DFT results

Calculations on Ni3Tc deposited on amorphous HfSiO4 with DFT-r2SCAN (remark: a learned potential made the glass) yield a Φ_m of the separated electrode of 4.439 eV and a work per unit area to separate the interface without relaxation of 1.110 J/m².